DFT results

Formula	System	Functional	Mean Si–Ga distance (defect Si to 4 Ga neighbours) [Å]
GaN	Si-for-N substitution, 0 charge state, slightly distorted from C3v to Cs	RPBE at r2SCAN's lattice	2.232